Mo1 Re1 S8 W2 (space group Imm2), Sb<sub>W</sub>, 1 in 4 | DFT-r2SCAN (remark: doubtful: it includes the strain energy of another functional's geometry) | substitution energy: 5.33 eV
Ag1 Cu1 Zr1 (space group P-6m2), Hf<sub>Zr</sub>, 1 in 12 | SG4 (remark: doubtful: it includes the strain energy of another functional's geometry) | substitution energy: 0.15 eV
Sr5Ag2Zn (space group Fmmm), Y substituting for Sr (9-fold site), 1 in 20 | DFT-r2SCAN | substitution energy: 0.45 eV
C1 Nb2 Se2, P<sub>C</sub> in a sheet, 1 in 9 | PET-OMAD-S (machine-learned potential) | substitution energy: 0.18 eV
SrRh6As4 (space group P-6m2), Sn substituting for As (9-fold site), 1 in 12 | DFT-PBEsol | substitution energy: 0.50 eV
Nb1 Pt9 Zr2 (space group P4/mmm), Zn<sub>Pt</sub> (site 2 of 4), 1 in 18 | DFT-HSE06 | substitution energy: 2.05 eV
C5 Hf1 Ta2 V2 (space group R3m), B<sub>C</sub> (next to 3 Hf and 3 Ta), 1 in 20 | OFR2 (remark: doubtful: it includes the strain energy of another functional's geometry) | substitution energy: 0.81 eV
Ni2 Sr1 Zn3 (space group P6/mmm), Ag<sub>Ni</sub>, 1 in 12 | DFT-PBEsol | substitution energy: 0.25 eV
Nb6 Pd1 W1 (space group I4/mmm), Mo<sub>Nb</sub> (next to 12 Nb, 1 Pd and 1 W), 1 in 24 | r²SCAN+SOC (remark: doubtful: it includes the strain energy of another functional's geometry) | substitution energy: -0.05 eV
SrP4 (space group P-1), K substituting for Sr, 1 in 6 | r²SCAN+D3(BJ) | substitution energy: 2.26 eV
In1 Ru2 Ta1 (space group P4/mmm), Tl<sub>In</sub>, 1 in 8 | WC (remark: doubtful: it includes the strain energy of another functional's geometry) | substitution energy: 1.17 eV
Mg1 Pd1 Ti1 (space group P4/nmm), Ta<sub>Ti</sub>, 1 in 8 | r²SCAN+D3(BJ) | substitution energy: 0.35 eV
AlB2-type hafnium diboride (space group P6/mmm), Ti<sub>Hf</sub>, 1 in 8 | DFT (LDA) | substitution energy: 0.09 eV
Sr2Rh4CuSb3 (space group C222), Pt substituting for Rh (site 1 of 3), 1 in 12 | DFT-HSE06 (remark: doubtful: it includes the strain energy of another functional's geometry) | substitution energy: 0.24 eV
L12 Ni<sub>3</sub>Ge (space group Pm-3m), Mn<sub>Ge</sub>, 1 in 8 | DFT-PBEsol | substitution energy: 1.37 eV
ilmenite-type MgGeO3 (space group R-3), C substituting for Ge, 1 in 8 | DFT-PBEsol | substitution energy: 3.39 eV
Nb2CN (space group P63/mmc), B substituting for C, 1 in 8 | PET-OMAD-S (machine-learned potential) | substitution energy: 0.21 eV
Ba4Ti3O10 (space group Fmm2), H substituting for O (site 2 of 4), 1 in 20 | DFT-r2SCAN | substitution energy: 4.49 eV
As3 Ga4 In2 Sb3 (space group P31m), Cd<sub>In</sub>, 1 in 6 | DFT-HSE06 | substitution energy: 0.69 eV
ZrFeNi4 (space group F-43m), Cu substituting for Ni, 1 in 16 | DFT-PBEsol | substitution energy: 0.41 eV
Sc1 Zn2 (space group P6<sub>3</sub>/mmc), Mg<sub>Zn</sub> (6-fold site), 1 in 24 | r²SCAN+SOC (remark: doubtful: it includes the strain energy of another functional's geometry) | substitution energy: 0.71 eV
Heusler Co<sub>2</sub>MnGa, Zn<sub>Mn</sub>, 1 in 8 | MACE-MPA-0 (machine-learned potential) | substitution energy: 0.39 eV
famatinite Cu<sub>3</sub>SbS<sub>4</sub>, In<sub>Cu</sub> (site 2 of 2), 1 in 12 | SOGGA (remark: doubtful: it includes the strain energy of another functional's geometry) | substitution energy: 0.10 eV
alpha′-Ag3In (space group Pm-3m), Ti substituting for In, 1 in 8 | optB88-vdW (remark: doubtful: it includes the strain energy of another functional's geometry) | substitution energy: 0.49 eV